Formula  Symmetry  Case  Theory  Remark  Result
Si(CH3)2(OH)* dissociation into Si(CH3)(OH)* and CH3* on Ru(0001)  -  -  rev-vdW-DF2  this method missed its lab check  ETS − EIS, with the adsorbed reactant as initial state 0.25 eV
bare W(110)  -  reaction [C5H7O2]* + Ta(NMe2)5 → NMe2* + [C5H7O2]Ta(NMe2)4* (Ta(NMe2)5 = pentakis(dimethylamido)tantalum) at a full inhibitor layer of acetylacetone (enol) (bound by Hacac → C5H7O2* + ½ H2; 2.7 per nm²), 1.48 nm² cell  optB88-vdW//r²SCAN+rVV10  not checked against measurements; from a constrained structure, not a true saddle  ΔE‡ relative to the separated reactants 4.61 eV; ΔE‡ (from the adsorbed state) 5.60 eV
a-In-Zn-O (cation ratio In:Zn = 5:1)  -  In atom (bonded to 5 O; to 6 O without the defect; 2.74 Å from the defect) at an O vacancy holding two H (charge 0; as two H on metals; the missing O was bonded to 4 In and 1 Zn; nearest metals Zn at 1.7 Å, In at 2.4 Å, In at 2.6 Å, In at 2.7 Å and In at 2.7 Å)  HSE06 on r²SCAN geometries  such values missed their lab check, which had only other elements; a learned potential made the glass  ¹¹⁵In C_Q 253 MHz
t-phase (P42/nmc) HfO2 with Y dopants on 6.25% of cation sites and both compensating (1.56%) and uncompensated (1.56%) vacancies on the O sublattice  -  fully relaxed Hf30Y2O62 supercell, one special quasi-random structure  DFT-LDA  the same calculation in r2SCAN+rVV10 missed its lab check; the tetragonal cell is distorted, and is tetragonal only on average  total energy relative to the ferroelectric orthorhombic phase (Pca21) 19.5 meV per formula unit
the reaction EtCpH* → (EtCp)* + H* on Al/Ir-terminated IrAl(110)  -  EtCpH: 1-ethylcyclopentadiene  rev-vdW-DF2  this method missed its lab check  ETS − EIS, with the adsorbed reactant as initial state 1.01 eV; ETS relative to the gas-phase reactant -1.08 eV
amorphous SiO2 after drying, with 1.4 free OH/nm² and exposed, strained Si centers  -  surface Si atom (bonded to 4 O; 1.1 Å below the surface's top heavy atom; one of 8 alike)  PBEsol ΔSCF on r²SCAN+rVV10 geometries  its lab check passed, but had no case like this; one small patch, and a learned potential made the glass; the surface is metastable, as it has a lower form  Si 2p3/2 CEBE (vs. vacuum, calibrated to one measured line) 109.11 eV; Si 2p3/2 binding energy shift relative to the substrate peak 0.54 eV
the aqueous cleavage of the Si-H bond of SiH(SiH3)2-H (a cluster model of silicon) by HF2⁻  -  6 further explicit waters, etchant at 1 mol/L, associative path  ωB97M-V/C-PCM//B3LYP-D4  this method missed its lab check  activation free energy at 25 °C (largest rise from the reactants or any earlier minimum) 87.0 kJ/mol; log₁₀(k_TST/s⁻¹) per bond (25 °C, [etchant] = 1 M) -2.4
monoclinic HfO2  -  Hf vacancy defect (Vac_Hf), spin-polarized, total moment 0 μB at charge state -2 and 1 μB at charge state -3, not the lowest-energy structure but a metastable one at charge state -2  HSE06 hybrid DFT  one charge is never the lowest (negative U)  (-2/-3) defect level above the top of the valence band 1.72 eV; (-2/-3) defect level below the bottom of the conduction band 4.00 eV
amorphous InGaZnO4 of low density (5.24 g/cm³)  -  In atom (with a share of the trapped electrons; neighbours O at 2.13, 2.14, 2.21 and 2.24 Å; nearest metal In at 2.81 Å; 1.72 Å from the defect) at an O vacancy (charge 0; the missing O was bonded to 2 In and 1 Ga; nearest metals In at 1.7 Å, In at 1.8 Å, Ga at 2.2 Å, Ga at 2.9 Å and In at 3.4 Å)  LAK ΔSCF on r²SCAN geometries  not checked against measurements; a learned potential made the glass  ΔEB(In 3d) with respect to the pristine-film In average -0.68 eV
the aqueous cleavage of the Ti-N bond of Ti(NH2)3-NHTi(NH2)3 (a cluster model of a nitrogen-rich nitride of Ti) by F⁻  -  3 further explicit waters, etchant at 1 mol/L, a path on which the metal first binds the new group  ωB97M-V/SMD//B3LYP-D4  this method missed its lab check; the change with temperature is unreliable; rough, as its top isn't a saddle; the metal has fewer neighbors than in many solids, so may react far more easily than its film; the metal may hold too few waters; ωB97M-V's barriers on metals are below measured ones; forms with a further bridge, which can be much lower, were left out  activation free energy at 80 °C (largest rise from the reactants or any earlier minimum) 38.5 kJ/mol; log₁₀(k_TST/s⁻¹) per bond (80 °C, [etchant] = 1 M) 7.2
Nb3B4  Immm  -  optB88-vdW//rev-vdW-DF2  not checked against measurements  ΔHf -0.7 eV/atom
single interstitial Al atom in a-Ta4N  -  relaxed from the largest voids, site-averaged  r2SCAN meta-GGA  a learned potential made the glass  net Bader charge on Al at the saddle point of the lowest-barrier jump 0.69 e; volume of the Bader basin of Al at the easiest hop's saddle 11.6 Å³; magnetic moment of Al at the saddle point of the lowest-barrier hop 0.0 μ_B; shortest interatomic distance to Al at the saddle point of the minimum-barrier jump 2.23 angstrom
Si  -  vanadium interstitial defect, charge 0, spin 5/2, about Td symmetry, nucleus: Si with 4 Si at 2.35 to 2.40 Å and 1 V at 2.72 Å, 2.72 Å from the atom with the most spin, mean of 6 alike  r²SCAN on HSE06 geometries  the ground state is unsure  N↑ − N↓ in the atom's Voronoi cell 0.092 electrons
pristine MgO (100) facet  -  N atom (bonded to 2 C and Zr, and to Mg of the surface; one of 3 alike) of intact adsorbed Zr(NEtMe)4, adsorbate coverage of 0.71 per nm²  r²SCAN ΔSCF on r²SCAN+rVV10 geometries  its lab check passed, but had no case like this  N 1s binding energy (referenced to the vacuum level of the adsorbate-free surface, calibrated to one measured line) 402.30 eV
a-Al2O3 (7.2 OH/nm²)  -  reaction O-H* + Si3H8 → O-SiH2(SiH3)* + SiH4, simulation cell cross-section 1.11 nm²  r²SCAN+rVV10  this method missed its lab check on barriers; a higher saddle may lie on the way; includes a surface proton's move; one patch of a glass that a learned potential made; other bonds change too; the slab has a lower form  ΔE‡ (from the adsorbed state) 1.06 eV
(hexafluoroacetylacetonato)(vinyltrimethylsilane)copper adsorbed on bare Cu(111)  -  coverage 0.67 per nm², intact  vdW-DF2  the same calculation in r2SCAN+rVV10 missed its lab check; partly dissociated, with a bond stretched by over 18%  Ead (negative values indicate attraction to the surface) -0.96 eV